orthorhombic Ba₂CuO₄ (space group Fmmm) | GGA-PBEsol | mean density of states in a window of roughly ±0.4 eV centred on EF 0.653 states/eV per atom
monoclinic Pd₈AgZn₂ (space group C2/m), (100) slab, 6.5 Å film | GGA-PBEsol | E_surf 1.82 J/m2